Simulation summary

Task: estimate the optB88-vdW//rev-vdW-DF2 result for decomposition of adsorbed SiHOH to adsorbed OH and adsorbed SiH on the W(110) surface (remark: not checked against measurements).
Answer: reaction energy (each species adsorbed separately) -0.24 eV

Task: estimate the rev-vdW-DF2 result for atomic O adsorbed on Si/Ti-terminated Ti5Si3(0001) (remark: this method missed its lab check; the program warned about an electronic state; an adsorbed atom has sunk below the surface).
Answer: formation energy (against H2O(g) and H2(g)) -3.50 eV

Task: estimate the PBEsol result for the Si vacancy on Si-terminated A15 Mo3Si(111) (ideal cut, lowest-energy termination) (remark: not checked against measurements; this ideal face wouldn't be stable in equilibrium).
Answer: effective formation energy (against the bulk, stoichiometric crystal at 300 °C) 1.27 eV

Q: What does HSE06 give for an interstitial H atom near the interface of Al₀.₂₅Ga₀.₇₅N strained in-plane to GaN(0001) (0.1 Å into the Al0.25Ga0.75N from interface 2, the N face, (000-1), of GaN against Al0.25Ga0.75N, bonded to 1 Ga + 1 N at charge +1, bonded to 1 Al + 2 Ga at charge -1) (remark: one site in one model)?
A: The net spin moment (charge state -1) is 0.00 μB, the length of the H atom's shortest bond, to Al (charge state -1) is 1.764 Å and the intrinsic atomic orbital (IAO) charge of the H atom (charge state -1) is -0.27 e.